First-principles data

Q: What does RPBE ΔSCF on r²SCAN+rVV10 geometries give for a surface Rh atom (bonded to 9 Rh, and to C of the adsorbate; 0.2 Å above the adsorbate-free surface's top heavy atom; one of 3 alike) beside intact adsorbed Co(CO)3(NO) on bare Rh(111) (coverage 1.01 per nm²) (remark: its lab check passed, but had no case like this; at best metastable, as a reacted form is lower)?
A: The Rh 3d5/2 BE (vs. E_F, one-point calibration to experiment) is 307.41 eV and the Rh 3d5/2 binding energy shift relative to the substrate peak is 0.19 eV.